Simulation summary

At the PBE level, CsRbSn2Br6 [P4/mmm] shows a m_h* (harmonic average over directions) of 0.069 mₑ.